Calculated properties

1. Si0.5Ge0.5(100), with OH on each dimer's Si and H on its Ge, on alternate sides of the row, reaction Ge-H* + BuSH → Ge-SBu* + H2 (BuSH = butanethiol), surface cell area 1.22 nm²: r2SCAN+rVV10 (remark: one random arrangement of the alloy) product-state length of the newly formed S–Ge bond 2.26 Å